Computed values

When a neutral Ca-on-Ba antisite (Ca(Ba)) in ordered Ba0.75Ca0.25H2 (space group Pm-3m, no. 221) (supercell size: 48 atoms) is calculated with DFT-PBE, the mean outward relaxation of the nearest neighbours around the defect is -0.198 Å and the largest host-atom relaxation distance is 0.201 Å.
When a (10-10)-oriented film of PdTe2 (thickness ~10 Å, Se replacing the outermost Te atoms) is calculated with DFT-r2SCAN, the work function φ is 5.36 eV.
When an atomically thin sheet of Pt3Se5S (space group R3, no. 146) (1-layer) is calculated with DFT (LDA) (remark: doubtful), the EA is 4.73 eV.
We ran HSE06@PBE on the (010) surface of CdHgZnTe3 (space group Imm2, no. 44) (6.9 Å slab) and found that its VBM depth below vacuum is 5.54 eV.
When B4P3N (space group P63mc, no. 186) is calculated with GFN1-xTB (tight binding), the hole effective mass mh* harmonically averaged over directions is 0.399 mₑ, the Hill-averaged shear modulus GH is 163.8 GPa, the E_VRH is 385.2 GPa, the elastic constant C11 is 430.6 GPa, the elastic constant C12 is 97.01 GPa and the elastic constant C13 is 52.88 GPa.
We ran DFT-PBE on the (11-20) surface of SnGeSeTe (space group R3m, no. 160) (8.4 Å slab) and found that its EA is 3.97 eV.
When the (100) surface of IrCoNiSi6 (space group Imm2) (7.6 Å film) is calculated with DFT-PBE (remark: doubtful: it includes the strain energy of another functional's geometry), the surface energy γ is 1.52 J m⁻².
When the (100) surface of alpha-PbO2-type SnO2 (space group Pbcn, no. 60) (9.5 Å slab) is calculated with HSE06@PBE, the VBM depth below vacuum is 9.28 eV. Measurements on SnO2 (P42/mnm) find an ionisation energy of 8.6 eV.
We ran rev-vdW-DF2 on Hf2Mo2SeTe7 (space group Pm, no. 6) and found that its average distance d_avg from Hf to the 6 nearest atoms is 2.818 Å.
We ran WC on the (100) surface of PdSeS (space group Pca21) (11.6 Å film) (remark: doubtful) and found that its near-Fermi-level density of states (DOS, window half-width ≈ 0.2 eV) is 0.240 states/eV per atom.
We ran DFT-HSE06 on a sheet of SnCr2SiSe6 and found that its net magnetization is 0.60 μ_B/atom.
We ran DFT-PBE on the (10-11) surface of ilmenite-type NaNbO3 (8.9 Å slab) and found that its VBM depth below vacuum is 6.41 eV.